DFT results

1. In-Ga-Zn oxide (amorphous, 4:1:1 metal atomic ratio), O atom (bonded to 3 In and 1 Ga; 3.28 Å from the defect) at an O vacancy (charge +2; the missing O was bonded to 2 In and 1 Ga; nearest metals In at 2.3 Å, Ga at 2.6 Å, In at 2.8 Å, Zn at 3.0 Å and In at 3.8 Å): HSE06 on r2SCAN geometries (remark: such values missed their lab check; a learned potential made the glass) ¹⁷O quadrupolar coupling constant C_Q 2.95 MHz
2. a-In-Ga-O (cation ratio In:Ga = 1:2), In atom (bonded to 4 O at 2.02 to 2.10 Å), sample 7, generated by quenching, no defect introduced: LAK on r2SCAN geometries (remark: such values missed their lab check, which had only other elements; a learned potential made the glass) ¹¹⁵In NQCC (C_Q) -284 MHz
3. glassy In<sub>2</sub>O<sub>3</sub>, In atom (bonded to 5 O at 2.09 to 2.21 Å), sample 6, generated by quenching, no defect introduced: r2SCAN with semicore states (remark: such values missed their lab check, which had only other elements; a learned potential made the glass) ¹¹⁵In NQCC (C_Q) 358 MHz
4. Ag substituted for Ti at the (113) twin boundary in TiSi<sub>2</sub> (C54 structure), solute loading 1.4 atoms nm⁻², a the shortest axis, c the longest: r2SCAN + Landauer transport (remark: this method missed its lab check on pure metals' clean boundaries; may not be converged) RA_doped − RA_clean 0.34 fΩ m², resistance–area product (RA) 2.01 fΩ m², average electron reflection coefficient 54.7 %, conductance per area from the Landauer formula 0.2722 ×10¹⁵ S/m²
5. alpha-Al<sub>2</sub>O<sub>3</sub> (R-3c), C substitutional on Al (C<sub>Al</sub>), total magnetization (μB): 2 for q = +3, 1 for q = +2: HISS + one-dimensional multiphonon theory with HSE06 coupling (remark: the repulsion is overstated; such values missed their lab check badly, and real capture can be far faster) σ<sub>p</sub> (direct multiphonon, 300 K, q = +2) 1.1e-21 cm²
6. H_i in the interfacial region of GeO<sub>2</sub> on Ge(110), 4.8 Å from interface 2 in a-GeO<sub>2</sub>, bonded to 1 O for q = +1 and to 1 O for q = -1: HSE06 hybrid DFT (remark: one site in one model; a metastable level; the H stays a proton, with its electrons on the stack's own atoms; its depth differs with its charge; this method missed its lab check) mass-weighted atomic displacement on charge capture or emission, ΔQ (0/-1) 11.5 amu^½ Å
7. B1 MgO, Ga substitutional on Mg adjacent to a missing Mg atom (Ga<sub>Mg</sub>–v<sub>Mg</sub>), charge 0, spin 1/2, about Cs symmetry, nucleus: O with 6 Mg at 2.08 to 2.15 Å, 2.95 Å from the atom with the most spin: HSE06 hybrid DFT (remark: HSE06, which gave the structure, may spread the hole too far) principal component of A(¹⁷O) with the smallest absolute value 2.54 MHz, principal component of A(¹⁷O) with the second-largest magnitude 2.56 MHz, ¹⁷O principal hyperfine coupling constant (largest in magnitude) -9.88 MHz, core-polarization contribution to the ¹⁷O isotropic hyperfine coupling constant 3.27 MHz
8. bare GaAs(110), surface Ga atom (bonded to 3 As, and to Si of the adsorbate; 0.2 Å below the adsorbate-free surface's top heavy atom) beside the adsorbed product of the step Si2Cl6 → SiCl3* + SiCl3* (SiCl3 = trichlorosilyl), coverage 0.74 per nm²: PBEsol ΔSCF on r2SCAN+rVV10 geometries (remark: its lab check passed, but had no case like this; its calibration, in a metal, may not carry over; the product may have lower forms) E<sub>B</sub>(Ga 2p3/2) (adsorbate-free surface E<sub>vac</sub> = 0, calibrated to one experimental line) 1121.70 eV
9. Ca+Mo co-substituted ZrO<sub>2</sub> with the tetragonal P42/nmc structure (cation-site fractions: 6.25% Ca, 6.25% Mo), cell and ions relaxed to zero stress, single Zr<sub>28</sub>Ca<sub>2</sub>Mo<sub>2</sub>O<sub>64</sub> SQS cell: HSE06 hybrid DFT (remark: not checked against measurements; the tetragonal cell is distorted, and is tetragonal only on average) mean high-frequency relative permittivity 4.70
10. h-BN (P63/mmc), Mg on B's site next to N on B's site, at the measured lattice, charge +1: r2SCAN meta-GGA (remark: such values missed their lab check, which had only other elements) initial-state chemical shift of the boron 1s binding energy, referenced to the perfect lattice, for the atom with the higher value of 2 distinct kinds lying 3.7 Å from the centre of the defect 1.73 eV, B 1s XPS binding energy shift from the pristine host (initial-state approximation, one atom 4.2 Å away from the defect center) 1.59 eV
11. single substitutional Sn impurity in the surface plane of Ru(10-11): r2SCAN+rVV10 on rescaled rev-vdW-DF2 geometries (remark: the same calculation in rev-vdW-DF2 missed its lab check on pure metals) substitutional energy of Sn at the Ru site (reference states: crystalline α-Sn and Ru) -2.04 eV, segregation energy ΔE<sub>seg</sub> referenced to a like site 4.4 Å beneath the surface (negative values favour this site) -2.72 eV
12. a-In-Zn-O (cation ratio In:Zn = 1:3), O atom (of a hydroxyl; neighbours Zn at 1.94 Å (which has 4 O), Zn at 2.14 Å (5 O), In at 2.45 Å (4 O); H at 0.977 Å; 0.98 Å from the defect) at interstitial H (charge -1; as a hydroxyl; nearest metals Zn at 2.4 Å, Zn at 2.9 Å, In at 2.9 Å, Zn at 2.9 Å and In at 3.0 Å): HSE06 ΔSCF on r2SCAN geometries (remark: a learned potential made the glass; it may ionize in a larger cell; metals trap two of the electrons, and in HSE06 such forms are almost never as stable as charge +1; includes a lasting rearrangement of the glass; without the cell's charged background, about 0.2 eV higher per unit of positive charge) O 1s XPS binding energy shift vs. the mean over O atoms in the defect-free film 1.19 eV